Simulation summary

[r²SCAN] LaMn2In2B (P4/mmm): ρ = 6.981 g cm⁻³, average nearest-neighbor distance ⟨dNN⟩ = 2.514 Å, a-axis length = 4.338 Å, c = 6.184 Å, mean Mn-site bond distance (CN = 2) = 2.169 Å
[r²SCAN] Ca2Mg2SiGe (Pmc21): ρ = 2.769 g cm⁻³, average nearest-neighbor distance ⟨dNN⟩ = 2.856 Å, a-axis length = 4.439 Å, cell parameter along the b axis = 8.283 Å, c = 7.486 Å, mean Ca-site bond distance (CN = 16) = 3.470 Å
[r²SCAN] Al1 Ba1 Ir1 O6 (P-31m): ρ = 5.847 g cm⁻³, average nearest-neighbor distance ⟨dNN⟩ = 1.987 Å, a-axis length = 5.352 Å, c = 10.36 Å
[r²SCAN+D3(BJ)] C16H4I4Sb4 (P-1), at 1.5 GPa: ρ = 4.115 g cm⁻³, average nearest-neighbor distance ⟨dNN⟩ = 1.504 Å, mean Sb-site bond distance (CN = 2) = 2.105 Å
[r²SCAN] Al1 Hf3 N2 (Immm): ρ = 11.08 g cm⁻³, average nearest-neighbor distance ⟨dNN⟩ = 2.248 Å, a-axis length = 3.172 Å, cell parameter along the b axis = 5.271 Å, c = 10.59 Å, mean Al-site bond distance (CN = 6) = 2.688 Å
[r²SCAN] Ni7 Sb1 (Fm-3m): ρ = 9.520 g cm⁻³, average nearest-neighbor distance ⟨dNN⟩ = 2.542 Å, a-axis length = 7.189 Å, mean Ni-site bond distance (CN = 12) = 2.542 Å
[rev-vdW-DF2] S10 Sn4 Zr1 (P-3m1): ρ = 4.292 g cm⁻³, average nearest-neighbor distance ⟨dNN⟩ = 2.588 Å, a-axis length = 3.680 Å, c = 29.25 Å, mean Sn-site bond distance (CN = 6) = 2.592 Å
[GGA-PBEsol] Co2 Ni1 Pd1 (P4/nmm): ρ = 10.19 g cm⁻³, average nearest-neighbor distance ⟨dNN⟩ = 2.461 Å, a-axis length = 2.560 Å, c = 14.07 Å, mean Ni-site bond distance (CN = 12) = 2.493 Å